Calculated properties

Cd$_{3}$MnMg$_{4}$S$_{4}$Te$_{4}$ (Cm), ε_[010] = +3%, uniaxial by TPSSh -> net magnetization 0.31 μ_B/atom